1. wurtzite GaN alloyed with Gd at 33.3% of the cation sites, (0001) film, -2% biaxial strain, one Ga₃₂Gd₁₆N₄₈ SQS: r²SCAN+rVV10 ECN of Ga 4.0, average first-shell bond length of Ga 1.962 Å, ECN of Gd 4.0, average first-shell bond length of Gd 2.250 Å, ECN of N 3.5, average first-shell bond length of N 2.008 Å
2. sphalerite-type GaN with Ca and Hf occupying 12.5% and 12.5% of the cation sublattice, respectively, unstressed, disorder represented by a single Ga₃₆Ca₆Hf₆N₄₈ quasirandom cell: r²SCAN+rVV10 ECN of Ga 3.9, average first-shell bond length of Ga 1.962 Å, ECN of Hf 4.0, average first-shell bond length of Hf 2.039 Å, ECN of Ca 4.0, average first-shell bond length of Ca 2.264 Å